Calculated properties

BEEF-vdW gives the (100) surface of In4GaP4Sb (Imm2) (8.4 Å film) an EA of 4.23 eV. r2SCAN meta-GGA predicts that As on the S site in a sheet of Ga2SeS (1 in 8) has an EA of 5.39 eV. MACE-MPA-0 (machine-learned potential) gives Se on the O site in rhombohedral Ba2MgB2O6 (R-3m, No. 166) (1 in 24) an energy of substitution of 4.58 eV. BLYP gives BaCu2O3 (P2/m) a theoretical band-gap energy of 0.00 eV. r2SCAN meta-GGA gives rhombohedral HfZr3Se6 (R3, No. 146) a ΔH_f of -1.54 eV atom⁻¹. mBEEF predicts that the (010) surface of monoclinic CsPdBr3 (C2/m, No. 12) (16.1 Å film) has an ionization energy of 6.68 eV. DFT (PBEsol) predicts that P substituting for S (5-fold site) in RbAlS2 (Ama2) (1 in 16) has a total spin moment per cell of 1 μB and a largest local magnetic moment (spin contribution) of 0.405 μB. vdW-DF-C09 gives a neutral Cs vacancy defect in tetragonal CsKS (P4/nmm, No. 129) (24-atom cell, from the pure elements) (remark: doubtful: it includes the strain energy of another functional's geometry) a formation energy of 3.54 eV.